Relaxed structures from a DFT study of these cases:
- an O dangling bond (backed by two Al) with added H near the interface of amorphous Al2O3 on monolayer MoS2
- an O dangling bond (backed by two Al) near the interface of amorphous Al2O3 on monolayer MoS2

They can include metastable forms and reference structures, such as a clean host or a free molecule. Learned potentials proposed many of the starting structures, and made any amorphous part.

A periodic cell (Al60H7Mo16O94S32, charge -1), relaxed in r2SCAN+rVV10:
209
Lattice="12.6898 0 0 0 10.9897 0 0 0 19.6064" pbc="T T T"
S 0.386 1.747 1.64
S 3.573 1.733 1.584
S 6.741 1.738 1.573
S 9.915 1.739 1.575
S 1.98 4.476 1.597
S 5.153 4.482 1.579
S 8.326 4.486 1.569
S 11.513 4.484 1.567
S 0.409 7.233 1.559
S 3.58 7.226 1.577
S 6.738 7.231 1.581
S 9.907 7.241 1.568
S 2.005 9.975 1.592
S 5.157 9.973 1.579
S 8.324 9.978 1.574
S 11.479 9.98 1.587
Mo 5.159 0.817 3.134
Mo 8.325 0.82 3.128
Mo 11.492 0.816 3.147
Mo 3.572 3.563 3.145
Mo 6.744 3.569 3.134
Mo 9.92 3.581 3.126
Mo 1.99 6.316 3.13
Mo 5.158 6.309 3.141
Mo 8.33 6.315 3.127
Mo 11.505 6.322 3.11
Mo 0.395 9.062 3.122
Mo 3.576 9.055 3.142
Mo 6.745 9.065 3.139
Mo 9.909 9.067 3.139
Mo 1.991 0.815 3.151
Mo 0.395 3.585 3.166
S 0.394 1.738 4.711
S 3.579 1.725 4.694
S 6.745 1.735 4.693
S 9.907 1.751 4.678
S 1.992 4.495 4.71
S 5.161 4.476 4.7
S 8.334 4.485 4.691
S 11.492 4.519 4.681
S 0.398 7.232 4.681
S 3.571 7.225 4.701
S 6.747 7.231 4.695
S 9.924 7.232 4.679
S 1.973 9.96 4.686
S 5.156 9.98 4.7
S 8.327 9.984 4.701
S 11.503 9.973 4.697
H 8.339 6.98 6.79
H 9.329 1.813 7.049
O 2.249 2.543 7.336
O 11.382 3.468 7.301
H 3.895 2.031 7.435
O 2.629 10.65 7.436
O 10.535 9.12 7.641
O 4.855 1.974 7.734
O 11.629 6.507 7.719
O 8.542 6.854 7.728
O 12.534 0.58 7.838
O 0.644 8.781 7.81
O 9.686 1.512 7.889
Al 1.675 1.011 7.956
O 6.744 4.471 7.991
O 3.911 4.739 8.069
O 1.07 5.266 8.051
O 5.364 9.831 8.108
Al 12.002 4.803 8.165
O 2.709 7.492 8.242
Al 10.238 7.53 8.204
Al 11.979 9.864 8.203
Al 11.519 2.033 8.265
Al 0.709 7.038 8.28
Al 2.308 9.237 8.343
Al 5.316 3.614 8.407
Al 2.236 3.96 8.356
Al 5.477 0.476 8.603
Al 7.186 5.99 8.615
O 5.674 7.009 8.576
Al 3.976 6.386 8.727
O 6.999 1.186 9.124
O 0.266 2.837 9.294
Al 5.76 8.649 9.281
Al 8.784 1.456 9.447
O 2.292 1.081 9.623
O 11.457 4.856 9.878
O 10.091 7.279 9.925
O 10.792 1.912 10
O 0.235 7.27 9.999
O 12.023 9.867 9.994
O 2.591 3.7 10.084
O 2.169 9.57 10.145
O 5.264 3.343 10.165
O 9.418 10.968 10.197
O 7.638 6.141 10.324
O 4.919 0.443 10.351
O 7.025 9.196 10.354
O 3.7 6.13 10.48
Al 1.506 2.34 10.558
O 8.106 2.606 10.669
Al 11.737 3.301 10.696
O 4.686 8.562 10.719
Al 3.157 0.099 10.808
Al 11.231 0.249 10.828
Al 6.306 1.908 10.815
Al 11.501 6.42 10.763
Al 0.591 8.819 10.879
Al 3.956 4.404 11.05
Al 8.304 10.08 11.146
Al 8.928 7.18 11.348
O 0.164 0.896 11.368
Al 3.454 7.579 11.537
Al 5.665 9.909 11.65
Al 6.833 5.604 11.783
O 7.074 0.187 11.948
O 0.479 3.219 11.854
O 9.221 8.835 11.956
O 2.622 1.641 12.111
Al 8.864 3.148 12.118
O 10.572 3.547 12.091
O 10.228 6.245 12.127
O 1.797 7.92 12.096
O 5.31 4.934 12.246
O 12.566 5.694 12.249
O 12.095 8.412 12.318
O 3.918 10.309 12.31
O 10.674 10.831 12.529
O 5.902 2.269 12.578
O 2.872 4.362 12.588
O 7.707 4.328 12.712
O 7.712 6.806 12.751
Al 0.772 1.542 12.879
Al 1.013 4.422 13.077
Al 10.963 4.972 13.115
Al 0.509 7.156 13.112
O 6.21 9.041 13.143
Al 10.634 9.122 13.107
O 8.831 1.803 13.229
O 4.049 7.134 13.232
Al 7.086 1.234 13.591
Al 3.211 2.692 13.56
Al 10.338 1.059 13.718
Al 6.081 3.8 13.661
O 1.42 0.027 13.762
Al 3.161 10.832 13.759
Al 3.422 5.595 13.938
O 12.023 1.549 14.082
O 1.498 2.855 14.133
Al 8.097 5.726 14.107
O 1.597 5.88 14.098
Al 4.921 8.399 14.111
O 12.198 4.355 14.324
O 9.643 4.819 14.325
O 4.339 3.87 14.439
O 9.484 8.612 14.517
O 3.774 1.275 14.594
O 12.124 7.133 14.651
Al 7.504 9.126 14.736
O 6.86 2.601 14.804
O 6.54 5.242 14.802
O 6.981 10.891 14.78
O 3.665 9.503 14.851
O 11.713 9.73 14.859
Al 0.267 10.939 15.068
O 9.803 0.419 15.223
Al 12.617 2.823 15.375
O 6.032 8.238 15.458
Al 0.052 5.632 15.673
O 3.674 5.878 15.748
O 8.444 6.56 15.736
Al 10.103 7.134 15.777
Al 9.913 4.343 16.041
Al 12.554 8.355 15.969
Al 10.034 9.79 16.041
O 1.154 9.607 16.139
O 10.809 2.815 16.229
Al 4.426 4.332 16.205
O 0.509 1.274 16.252
Al 4.096 1.422 16.345
O 11.004 5.679 16.409
Al 2.888 9.527 16.431
O 8.249 9.611 16.433
O 0.684 4.106 16.49
Al 7.076 0.01 16.627
Al 7.023 2.741 16.569
Al 7.083 5.497 16.588
O 0.982 6.981 16.609
Al 9.865 1.389 16.688
O 3.364 2.994 16.76
O 8.334 4.119 16.774
O 10.922 8.347 16.769
O 5.742 1.299 16.855
O 5.901 4.072 17.035
O 8.168 1.431 17.129
Al 2.67 6.609 17.056
Al 5.572 8.075 17.149
O 3.025 0.189 17.151
O 3.648 8.148 17.257
O 10.58 10.975 17.492
Al 2.005 3.807 17.597
Al 1.389 0.781 17.668
O 6.304 6.645 17.657
O 5.949 9.78 17.666
O 2.697 5.273 18.144
H 11.356 10.828 18.067
H 5.409 10.226 18.327
O 1.58 2.35 18.557
O 0.363 10.796 18.642
H 0.645 10.114 19.253
H 1.068 2.354 19.389

A periodic cell (Al60H7Mo16O94S32, charge -1), relaxed in r2SCAN+rVV10:
209
Lattice="12.6898 0 0 0 10.9897 0 0 0 19.6064" pbc="T T T"
S 0.38 1.721 1.635
S 3.571 1.706 1.578
S 6.736 1.712 1.571
S 9.909 1.712 1.572
S 1.977 4.452 1.591
S 5.15 4.455 1.574
S 8.319 4.459 1.565
S 11.507 4.458 1.56
S 0.405 7.208 1.551
S 3.577 7.2 1.571
S 6.734 7.205 1.576
S 9.901 7.216 1.562
S 2.002 9.948 1.582
S 5.154 9.949 1.575
S 8.319 9.953 1.571
S 11.474 9.955 1.582
Mo 1.988 0.788 3.141
Mo 5.156 0.791 3.132
Mo 8.319 0.795 3.126
Mo 11.487 0.79 3.143
Mo 3.569 3.537 3.139
Mo 6.739 3.542 3.133
Mo 9.914 3.555 3.121
Mo 1.986 6.292 3.123
Mo 5.154 6.282 3.136
Mo 8.325 6.288 3.123
Mo 11.501 6.298 3.103
Mo 0.391 9.037 3.114
Mo 3.573 9.028 3.135
Mo 6.74 9.039 3.135
Mo 9.904 9.042 3.134
Mo 0.391 3.56 3.158
S 0.392 1.711 4.703
S 3.575 1.696 4.687
S 6.739 1.709 4.693
S 9.903 1.725 4.676
S 5.154 4.45 4.697
S 1.987 4.471 4.7
S 8.329 4.459 4.688
S 11.488 4.496 4.67
S 0.394 7.208 4.673
S 3.567 7.199 4.695
S 6.742 7.204 4.691
S 9.919 7.206 4.674
S 1.97 9.934 4.677
S 11.5 9.947 4.691
S 5.151 9.952 4.697
S 8.323 9.958 4.698
H 8.291 6.995 6.79
H 9.307 1.9 7.081
H 3.281 2.302 7.343
O 11.382 3.482 7.303
O 2.279 2.544 7.376
O 2.536 10.669 7.417
O 4.795 2.016 7.739
O 11.588 6.545 7.701
O 8.499 6.875 7.728
O 10.493 9.15 7.655
O 0.614 8.798 7.809
O 12.494 0.598 7.852
O 9.661 1.566 7.91
Al 1.609 0.989 8.03
O 6.658 4.513 7.981
O 1.021 5.288 8.045
O 3.822 4.746 8.102
Al 11.951 4.854 8.136
O 5.25 9.89 8.137
O 2.671 7.497 8.239
Al 10.191 7.555 8.199
Al 11.948 9.871 8.212
Al 11.496 2.055 8.272
Al 0.688 7.064 8.276
Al 2.293 9.246 8.33
Al 5.251 3.588 8.382
Al 2.145 3.991 8.471
Al 5.396 0.572 8.566
Al 7.127 6.015 8.615
O 5.631 7.056 8.574
Al 3.947 6.396 8.731
O 6.972 1.162 9.15
O 0.368 2.856 9.247
Al 5.719 8.703 9.276
Al 8.717 1.459 9.435
O 2.307 1.084 9.646
O 11.469 4.87 9.864
O 10.074 7.284 9.917
O 10.87 1.937 10.004
O 0.217 7.287 9.995
O 12.02 9.889 10.001
O 2.162 9.575 10.136
O 9.426 0.028 10.205
O 5.259 3.384 10.178
O 2.588 3.707 10.153
O 7.613 6.166 10.318
O 7.014 9.226 10.333
O 4.912 0.47 10.381
O 3.688 6.153 10.493
Al 1.527 2.325 10.61
O 8.101 2.631 10.653
Al 11.759 3.336 10.701
O 4.677 8.591 10.736
Al 3.171 0.082 10.815
Al 11.246 0.28 10.835
Al 6.274 1.931 10.806
Al 11.488 6.438 10.761
Al 0.585 8.831 10.88
Al 3.97 4.43 11.071
Al 8.297 10.107 11.127
Al 8.912 7.198 11.342
O 0.198 0.904 11.379
Al 3.449 7.602 11.548
Al 5.667 9.938 11.653
Al 6.826 5.62 11.782
O 0.476 3.234 11.861
O 9.216 8.858 11.934
O 7.083 0.198 11.962
O 2.619 1.657 12.144
Al 8.861 3.167 12.103
O 10.57 3.574 12.078
O 10.219 6.264 12.121
O 1.784 7.938 12.097
O 12.559 5.71 12.247
O 5.304 4.963 12.271
O 12.083 8.426 12.316
O 3.906 10.313 12.331
O 10.686 10.852 12.53
O 5.904 2.289 12.582
O 2.869 4.387 12.613
O 7.706 4.346 12.708
O 7.707 6.824 12.747
Al 0.772 1.552 12.907
Al 1.009 4.442 13.087
Al 10.955 4.991 13.114
Al 0.498 7.175 13.116
O 6.208 9.06 13.147
Al 10.619 9.139 13.092
O 8.835 1.826 13.22
O 4.034 7.162 13.246
Al 7.089 1.254 13.588
Al 3.207 2.718 13.581
Al 10.334 1.078 13.719
Al 6.082 3.818 13.668
O 1.413 0.043 13.788
Al 3.155 10.86 13.773
Al 3.415 5.62 13.951
O 12.016 1.571 14.091
O 1.49 2.876 14.147
Al 8.094 5.747 14.105
O 1.584 5.905 14.108
Al 4.911 8.431 14.114
O 12.192 4.375 14.325
O 9.639 4.84 14.325
O 4.342 3.887 14.454
O 9.479 8.637 14.506
O 3.767 1.3 14.612
O 12.11 7.154 14.654
Al 7.493 9.15 14.732
O 6.868 2.62 14.807
O 6.541 5.261 14.806
O 6.972 10.915 14.782
O 3.658 9.531 14.867
O 11.71 9.751 14.874
Al 0.261 10.957 15.092
O 9.794 0.44 15.223
Al 12.608 2.846 15.384
O 6.023 8.261 15.46
Al 0.048 5.654 15.674
O 8.444 6.583 15.733
O 3.663 5.894 15.761
Al 10.105 7.152 15.77
Al 9.909 4.364 16.042
Al 12.545 8.377 15.976
Al 10.028 9.808 16.037
O 10.804 2.835 16.232
Al 4.425 4.351 16.215
O 1.145 9.63 16.167
O 0.502 1.299 16.265
Al 4.091 1.446 16.362
O 11.001 5.698 16.411
Al 2.883 9.551 16.446
O 8.243 9.631 16.428
O 0.678 4.129 16.494
Al 7.072 0.032 16.627
Al 7.022 2.763 16.572
Al 7.083 5.519 16.589
O 0.974 7.005 16.612
Al 9.86 1.408 16.688
O 3.36 3.019 16.778
O 8.334 4.141 16.779
O 10.911 8.365 16.771
O 5.739 1.323 16.862
O 5.902 4.094 17.04
O 8.165 1.45 17.134
Al 2.66 6.632 17.067
O 3.019 0.213 17.167
Al 5.567 8.096 17.151
O 3.642 8.168 17.267
O 10.577 0.005 17.49
Al 1.997 3.833 17.606
Al 1.382 0.804 17.681
O 6.303 6.667 17.658
O 5.946 9.801 17.668
H 11.352 10.851 18.066
O 2.679 5.301 18.16
H 5.41 10.246 18.334
O 1.568 2.375 18.565
O 0.354 10.829 18.665
H 0.628 10.094 19.215
H 1.056 2.379 19.396

A periodic cell (Al60H7Mo16O94S32, charge +2, net moment 1 μB), relaxed in r2SCAN+rVV10:
209
Lattice="12.6898 0 0 0 10.9897 0 0 0 19.6064" pbc="T T T"
S 3.625 1.791 1.592
S 6.795 1.797 1.585
S 9.969 1.793 1.591
S 2.034 4.535 1.609
S 5.208 4.543 1.585
S 8.381 4.546 1.58
S 11.566 4.544 1.581
S 0.463 7.297 1.577
S 3.633 7.289 1.591
S 6.794 7.292 1.589
S 9.963 7.302 1.581
S 2.056 10.031 1.61
S 5.209 10.033 1.597
S 8.38 10.037 1.589
S 11.537 10.035 1.609
S 0.435 1.796 1.66
Mo 5.213 0.881 3.145
Mo 8.376 0.88 3.14
Mo 3.628 3.625 3.149
Mo 6.797 3.631 3.14
Mo 9.972 3.639 3.136
Mo 2.045 6.374 3.14
Mo 5.213 6.368 3.145
Mo 8.383 6.374 3.135
Mo 11.558 6.384 3.124
Mo 0.449 9.121 3.144
Mo 6.8 9.124 3.148
Mo 2.047 0.872 3.161
Mo 11.543 0.87 3.164
Mo 0.448 3.643 3.175
Mo 3.631 9.113 3.16
Mo 9.961 9.125 3.154
S 0.448 1.794 4.712
S 3.636 1.788 4.691
S 6.797 1.802 4.7
S 9.96 1.81 4.686
S 5.217 4.538 4.701
S 8.384 4.546 4.695
S 2.05 4.554 4.707
S 11.544 4.576 4.677
S 0.455 7.287 4.688
S 3.63 7.278 4.707
S 6.8 7.289 4.698
S 9.974 7.29 4.687
S 2.033 10.023 4.699
S 5.218 10.041 4.707
S 8.38 10.044 4.708
S 11.552 10.026 4.71
H 8.32 7.031 6.78
H 8.998 1.961 7.051
H 3.214 2.324 7.303
O 2.233 2.637 7.328
O 11.368 3.511 7.301
O 2.256 10.883 7.46
O 4.686 2.045 7.736
O 11.649 6.607 7.652
O 8.524 6.915 7.719
O 10.56 9.179 7.73
O 12.325 0.651 7.784
O 9.422 1.63 7.849
O 0.773 8.932 7.834
O 6.659 4.561 7.994
O 3.879 4.808 8.036
O 1.065 5.347 7.991
Al 11.209 2.022 8.133
Al 11.993 4.91 8.066
Al 1.299 1.327 8.182
Al 10.23 7.559 8.198
Al 12.033 9.905 8.204
Al 0.787 7.152 8.251
O 2.723 7.564 8.296
Al 5.261 3.607 8.364
Al 2.235 4.101 8.38
O 4.51 9.89 8.421
Al 2.545 9.371 8.459
Al 7.135 6.079 8.607
O 5.629 7.148 8.557
Al 5.133 0.616 8.656
Al 3.98 6.423 8.733
O 6.8 1.056 9.055
O 0.461 2.731 9.201
Al 8.49 1.373 9.364
Al 5.525 8.731 9.361
O 2.359 1.099 9.61
O 11.57 4.841 9.801
O 10.844 1.899 9.908
O 10.117 7.227 9.9
O 0.239 7.323 9.952
O 12.071 9.969 10.036
O 9.31 0.003 10.141
O 2.625 3.811 10.082
O 5.242 3.379 10.159
O 6.886 9.327 10.248
O 2.157 9.654 10.236
O 7.611 6.185 10.311
O 4.845 0.568 10.46
O 3.734 6.147 10.488
Al 1.677 2.434 10.573
O 7.988 2.523 10.627
Al 11.749 3.283 10.604
Al 11.542 6.402 10.736
Al 11.044 0.254 10.772
Al 6.166 1.913 10.849
Al 3.144 0.134 10.923
O 4.644 8.554 10.878
Al 0.622 8.801 10.913
Al 4.012 4.447 11.081
Al 8.218 10.059 11.12
O 0.086 0.891 11.342
Al 8.954 7.131 11.331
Al 3.453 7.508 11.631
O 0.456 3.107 11.786
Al 6.846 5.595 11.78
Al 5.634 9.895 11.772
O 9.194 8.818 11.868
O 7.038 0.14 12.007
Al 8.826 3.091 12.045
O 10.544 3.513 11.975
O 2.582 1.636 12.07
O 10.272 6.211 12.093
O 1.786 7.876 12.11
O 12.607 5.627 12.191
O 5.32 4.948 12.272
O 12.076 8.369 12.279
O 3.931 10.353 12.401
O 10.632 10.811 12.479
O 5.829 2.253 12.616
O 2.875 4.317 12.587
O 7.698 4.281 12.667
O 7.763 6.765 12.745
Al 0.804 1.498 12.915
Al 1.007 4.365 13.073
Al 10.941 4.898 13.072
Al 0.488 7.099 13.102
Al 10.607 9.091 13.075
O 8.818 1.772 13.188
O 6.205 8.961 13.196
O 4.02 7.075 13.309
Al 7.068 1.209 13.617
Al 3.247 2.66 13.578
Al 10.316 1.028 13.702
Al 6.087 3.791 13.68
O 1.423 10.962 13.735
Al 3.168 10.755 13.871
O 12.019 1.502 14.039
Al 3.395 5.539 14.006
O 1.5 2.805 14.091
Al 8.11 5.694 14.111
O 1.571 5.811 14.111
Al 4.927 8.315 14.188
O 12.188 4.289 14.264
O 9.638 4.758 14.291
O 4.331 3.856 14.465
O 9.469 8.597 14.483
O 3.741 1.244 14.634
O 12.121 7.093 14.62
O 6.869 2.581 14.808
O 6.552 5.22 14.802
Al 7.497 9.094 14.767
O 11.723 9.685 14.804
O 6.959 10.859 14.8
O 3.656 9.422 14.921
Al 0.259 10.895 15.06
O 9.799 0.384 15.205
Al 12.583 2.783 15.37
O 6.043 8.192 15.519
Al 0.067 5.596 15.64
O 8.465 6.522 15.729
O 3.649 5.83 15.806
Al 10.118 7.096 15.766
Al 12.557 8.318 15.939
Al 9.912 4.31 16.019
Al 10.028 9.757 16.027
O 0.508 1.24 16.221
O 10.809 2.777 16.193
Al 4.428 4.293 16.244
O 1.134 9.595 16.182
Al 4.087 1.393 16.393
O 0.682 4.066 16.445
O 11.02 5.637 16.369
O 8.255 9.582 16.439
Al 2.878 9.474 16.503
Al 7.029 2.711 16.579
Al 7.098 5.468 16.602
O 0.981 6.96 16.587
Al 7.072 10.967 16.648
Al 9.858 1.36 16.671
O 10.931 8.322 16.741
O 3.358 2.968 16.795
O 8.345 4.086 16.771
O 5.741 1.273 16.872
O 5.914 4.046 17.046
O 8.17 1.397 17.132
Al 2.647 6.571 17.109
O 3.012 0.152 17.179
Al 5.583 8.036 17.212
O 3.641 8.1 17.329
O 10.601 10.952 17.46
Al 1.97 3.772 17.595
Al 1.359 0.734 17.659
O 6.332 6.605 17.698
O 5.957 9.751 17.704
H 11.35 10.832 18.071
O 2.614 5.239 18.201
H 5.408 10.212 18.348
O 1.517 2.312 18.536
O 0.387 10.795 18.741
H 0.498 9.853 18.881
H 1.021 2.319 19.376

A periodic cell (Al60H7Mo16O94S32, charge +3), relaxed in r2SCAN+rVV10:
209
Lattice="12.6898 0 0 0 10.9897 0 0 0 19.6064" pbc="T T T"
S 6.668 2.686 1.633
S 8.259 5.437 1.638
S 5.073 5.454 1.64
S 0.316 2.696 1.728
S 3.492 2.705 1.66
S 9.858 2.673 1.662
S 11.444 5.444 1.669
S 1.897 5.462 1.695
S 0.328 8.206 1.715
S 3.484 8.197 1.699
S 6.658 8.188 1.656
S 9.852 8.192 1.661
S 5.071 10.918 1.67
S 8.261 10.917 1.659
S 11.434 10.927 1.716
S 1.91 10.935 1.797
Mo 5.093 1.778 3.197
Mo 8.246 1.77 3.196
Mo 3.504 4.543 3.212
Mo 6.661 4.526 3.184
Mo 9.846 4.516 3.201
Mo 5.085 7.268 3.222
Mo 8.252 7.267 3.194
Mo 11.419 7.267 3.235
Mo 6.669 10.019 3.217
Mo 9.833 10.011 3.239
Mo 1.931 1.823 3.274
Mo 11.419 1.767 3.26
Mo 0.319 4.534 3.256
Mo 1.911 7.279 3.263
Mo 0.292 10.011 3.306
Mo 3.531 10.007 3.283
S 3.558 2.728 4.748
S 6.67 2.7 4.746
S 8.243 5.426 4.729
S 0.319 2.704 4.807
S 9.815 2.697 4.757
S 1.927 5.441 4.798
S 5.102 5.438 4.766
S 11.4 5.429 4.77
S 0.299 8.158 4.817
S 3.519 8.171 4.818
S 6.678 8.182 4.765
S 9.822 8.171 4.767
S 8.242 10.94 4.773
S 11.379 10.928 4.822
S 1.941 10.961 4.804
S 5.119 10.956 4.793
O 2.026 10.967 6.326
H 8.522 6.526 6.762
H 9.175 2.038 7.156
O 2.37 2.44 7.24
H 3.365 2.123 7.272
O 11.396 3.354 7.269
O 10.711 8.93 7.621
O 12.391 0.425 7.73
O 4.76 1.8 7.662
O 11.772 6.417 7.677
O 8.633 6.641 7.719
Al 1.355 1.143 7.943
O 9.544 1.484 7.854
O 6.721 4.319 7.948
O 0.987 8.787 7.889
O 1.143 5.107 8.047
O 3.923 4.514 8.063
Al 12.07 4.701 8.094
Al 11.37 1.873 8.184
Al 10.327 7.349 8.203
Al 12.149 9.682 8.195
Al 5.329 3.353 8.34
Al 0.884 6.919 8.3
Al 2.256 3.797 8.425
O 2.8 7.259 8.353
O 4.455 9.628 8.4
O 5.678 6.876 8.547
Al 5.17 0.381 8.614
Al 7.209 5.826 8.592
Al 2.659 9.019 8.622
Al 4.047 6.108 8.768
O 6.858 0.761 8.99
O 0.545 2.493 8.985
O 2.336 0.649 9.349
Al 8.55 1.122 9.311
Al 5.555 8.459 9.341
O 11.597 4.619 9.814
O 10.975 1.7 9.941
O 10.167 7.025 9.9
O 0.31 7.081 9.977
O 12.088 9.646 9.975
O 5.318 3.114 10.122
O 2.673 3.343 10.075
O 9.403 10.772 10.099
O 6.915 9.078 10.21
O 7.654 5.922 10.3
O 2.236 9.351 10.326
O 4.848 0.366 10.38
Al 1.556 1.983 10.476
O 3.728 5.819 10.499
O 8.02 2.249 10.595
Al 11.706 3.116 10.719
Al 11.233 0.023 10.758
Al 6.205 1.634 10.828
Al 11.583 6.199 10.762
O 4.689 8.235 10.859
Al 0.636 8.574 10.944
Al 3.185 10.872 10.888
Al 4.017 4.103 11.062
Al 8.282 9.838 11.052
O 0.252 0.605 11.262
Al 8.97 6.891 11.322
Al 3.469 7.205 11.634
O 0.495 2.921 11.713
Al 6.869 5.315 11.761
Al 5.699 9.573 11.774
O 9.195 8.582 11.851
O 2.616 1.331 11.976
Al 8.826 2.815 12.037
O 10.521 3.298 12.03
O 7.059 10.851 11.966
O 10.282 5.983 12.092
O 1.818 7.613 12.146
O 5.348 4.644 12.241
O 12.605 5.387 12.199
O 12.091 8.093 12.273
O 4.024 10.101 12.36
O 10.707 10.552 12.439
O 5.87 1.975 12.591
O 2.906 4.033 12.57
O 7.725 4.016 12.669
O 7.768 6.501 12.729
Al 0.813 1.201 12.836
Al 1.03 4.088 13.024
Al 10.622 8.836 13.045
Al 10.958 4.692 13.1
Al 0.52 6.831 13.115
O 8.838 1.483 13.161
O 6.249 8.655 13.2
O 4.062 6.773 13.302
Al 3.259 2.37 13.527
Al 7.095 0.925 13.593
Al 10.347 0.748 13.67
Al 6.105 3.516 13.658
O 1.461 10.677 13.704
Al 3.204 10.464 13.818
O 12.048 1.222 14.004
O 1.515 2.507 14.028
Al 3.413 5.241 13.993
Al 8.117 5.445 14.11
O 1.595 5.523 14.094
Al 4.956 8.012 14.189
O 12.21 4.016 14.252
O 9.661 4.554 14.313
O 4.354 3.558 14.443
O 9.484 8.332 14.459
O 3.764 0.958 14.589
O 12.134 6.803 14.619
O 6.895 2.3 14.789
O 6.565 4.946 14.795
Al 7.54 8.793 14.755
O 11.743 9.407 14.792
O 6.993 10.564 14.773
O 3.684 9.134 14.885
Al 0.295 10.613 15.02
O 9.817 0.102 15.171
Al 12.618 2.493 15.325
O 6.07 7.909 15.522
Al 0.092 5.301 15.632
O 8.46 6.286 15.732
O 3.666 5.526 15.801
Al 10.14 6.799 15.766
Al 12.576 8.032 15.931
Al 9.944 4.027 16.018
Al 10.068 9.478 15.992
O 0.533 0.948 16.198
O 10.829 2.49 16.161
Al 4.451 3.99 16.218
O 1.157 9.306 16.16
Al 4.1 1.098 16.349
O 0.712 3.764 16.422
O 11.046 5.351 16.388
O 8.282 9.316 16.425
Al 2.898 9.18 16.466
Al 9.879 1.075 16.637
Al 7.054 2.439 16.561
Al 7.116 5.197 16.594
O 1.003 6.669 16.578
Al 7.089 10.693 16.628
O 10.947 8.04 16.726
O 5.756 0.991 16.835
O 3.381 2.67 16.78
O 8.367 3.817 16.756
O 5.936 3.771 17.037
O 8.191 1.121 17.108
Al 2.664 6.267 17.102
Al 5.594 7.766 17.209
O 3.036 10.846 17.151
O 3.662 7.808 17.308
O 10.623 10.673 17.434
Al 1.373 0.422 17.638
Al 1.992 3.464 17.578
O 6.363 6.34 17.706
O 5.978 9.482 17.7
H 11.371 10.548 18.042
O 2.615 4.935 18.203
H 5.381 9.976 18.273
O 1.536 1.998 18.538
O 0.422 10.475 18.738
H 0.507 9.527 18.856
H 0.991 2.083 19.335
